Simulation summary

With LDA, we obtain for PtCuAl₄ (101) [P4/mmm] (6.7 Å film) a workfunction of 4.38 eV.
Calculations on TaW₂ (001) [Fmmm] (13.6 Å film) with r2SCAN yield a workfunction of 4.92 eV.
With revPBE, we obtain for Mg₂CdO₃ (101̄0) [P3̄m1] (7.9 Å film) a workfunction of 3.47 eV.
With PBE, we obtain for a (100)-oriented film of SnSb (about 15 Å thick) a workfunction of 4.22 eV.
With PBE, we obtain for HfZr₂Ti₂N₅ (110) [I4/mmm] (6.7 Å film) a workfunction of 2.46 eV.
With AM05, we obtain for D019 WCo₃ (0001) (4.1 Å film) a workfunction of 4.74 eV.
With PBEsol, we obtain for AuGa (001) [Pnma] (12.6 Å film) a workfunction of 4.31 eV.
With RPBE, we obtain for CuIn₂ (010) [C2/m] (6.9 Å film) a workfunction of 4.08 eV.
Calculations on the (001) surface of HfMo2Si6 [C222] (19.5 Å film) with optB88-vdW yield a workfunction of 4.48 eV.
With PBEsol, we obtain for the (0001) surface of MoAlSi [P3212] (4.4 Å film) (remark: doubtful) a workfunction of 4.29 eV.
With r2SCAN+rVV10, we obtain for NiRu (110) [P4/mmm] (7.2 Å film) a workfunction of 5.04 eV.
Calculations on LaNi₂Ge₂ (100) [I4/mmm] (8.3 Å film) with PBEsol yield a workfunction of 3.98 eV.